| formula | case | method | remark | result |
|---|---|---|---|---|
| Ni(CH3CH(CH3)NC(CH2)NCH(CH3)CH3)(iPr-amd) adsorbed on Ni/Si-terminated NiSi(111) | iPr-amd: N,N'-diisopropylacetamidinate | rev-vdW-DF2 | some starts fell apart, so it may be short-lived | shortest interfacial Ni–Si bond, adsorbate Ni to surface Si 2.19 angstrom; shortest interfacial C–Si bond, adsorbate C to surface Si 1.99 angstrom; shortest interfacial N–Si bond, adsorbate N to surface Si 1.78 angstrom; max. C-C bond length (adsorbate) 1.54 angstrom; longest C-N bond length in the adsorbate 1.51 angstrom; longest Ni-N bond length in the adsorbate 2.13 angstrom |
| Ni(CH2CCH2)Cp adsorbed on Si-terminated NiSi2(111) | - | rev-vdW-DF2 | - | shortest interfacial Ni–Si bond, adsorbate Ni to surface Si 2.35 angstrom; shortest bond from adsorbate Ni to surface Ni 2.54 angstrom; shortest interfacial C–Si bond, adsorbate C to surface Si 1.93 angstrom; longest Ni-C bond length in the adsorbate 2.22 angstrom; max. C-C bond length (adsorbate) 1.51 angstrom |
| Ni(CH3CH(CH3)NC(CH3)NC(CH3)CH3)(iPr-amd) adsorbed on Ni-terminated δ-Ni2Si(100) (axes b < a < c) | iPr-amd: N,N'-diisopropylacetamidinate | rev-vdW-DF2 | some starts fell apart, so it may be short-lived | shortest interfacial Ni–Si bond, adsorbate Ni to surface Si 2.30 angstrom; shortest bond from adsorbate Ni to surface Ni 2.59 angstrom; shortest interfacial C–Ni bond, adsorbate C to surface Ni 2.01 angstrom; shortest interfacial N–Ni bond, adsorbate N to surface Ni 1.93 angstrom; max. C-C bond length (adsorbate) 1.54 angstrom; longest Ni-N bond length in the adsorbate 2.26 angstrom |